When gaseous ScF (name: scandium monofluoride) is calculated with ωB97X-D3(BJ), the Hirshfeld charge on the Sc atom is 0.32 e and the Hirshfeld charge on the F atom is -0.32 e.